First-principles data

## elemental silicon (Fd-3m), ordered alloy with indium at a site fraction x = 1/16 on the silicon sublattice, Si15In (F-43m), uncharged cell, stretched in the [111] direction with all other strains free to relax
r2SCAN meta-GGA results
distance between the Si-Si neighbours that the load stretches most (at 0% tensile strain): 2.389 Å
distance between the Si-Si neighbours that the load stretches most (at 1% tensile strain): 2.404 Å
distance between the Si-Si neighbours that the load stretches most (at 2.5% tensile strain): 2.427 Å
distance between the Si-Si neighbours that the load stretches most (at 5% tensile strain): 2.474 Å
distance between the Si-Si neighbours that the load stretches most (at 7.5% tensile strain): 2.529 Å
distance between the Si-Si neighbours that the load stretches most (at 10% tensile strain): 2.594 Å

## cobalt disilicide (Fm-3m), cubic fluorite, constant equitriaxial tension of 2 GPa plus stretching along [111], other σ components relaxed, Δσ and Δε taken from the equitriaxial state
r2SCAN meta-GGA results
remark: the structure may change to another form before the highest stress
distance between the Si-Si neighbours that the load stretches most (at 22.5% tensile strain): 3.109 Å

## titanium disilicide (Fddd), C54 crystal, b axis shortest and c longest, [0-11](011) shear loading, all stresses but the applied shear relaxed
r2SCAN meta-GGA results
distance between the Si-Si neighbours that the load stretches most (at 0% shear strain): 2.519 Å
distance between the Si-Si neighbours that the load stretches most (at 1.4% shear strain): 2.529 Å
distance between the Si-Si neighbours that the load stretches most (at 3.5% shear strain): 2.545 Å
distance between the Si-Si neighbours that the load stretches most (at 7% shear strain): 2.578 Å
distance between the Si-Si neighbours that the load stretches most (at 10.5% shear strain): 2.617 Å
distance between the Si-Si neighbours that the load stretches most (at 14% shear strain): 2.662 Å

## moly disilicide (I4/mmm), C11b, triaxial tension, σ1 = σ2 = σ3
r2SCAN meta-GGA results
distance between the Si-Si neighbours that the load stretches most (at 0% mean linear strain): 2.628 Å
distance between the Si-Si neighbours that the load stretches most (at 0.8% mean linear strain): 2.652 Å
distance between the Si-Si neighbours that the load stretches most (at 2% mean linear strain): 2.690 Å
distance between the Si-Si neighbours that the load stretches most (at 4% mean linear strain): 2.754 Å
distance between the Si-Si neighbours that the load stretches most (at 6% mean linear strain): 2.820 Å
distance between the Si-Si neighbours that the load stretches most (at 8% mean linear strain): 2.889 Å

## tungsten silicide (I4/mmm), C11b structure, uniaxial strain perpendicular to (100), in-plane lattice parameters fixed
r2SCAN meta-GGA results
distance between the Si-Si neighbours that the load stretches most (at 15% tensile strain): 2.798 Å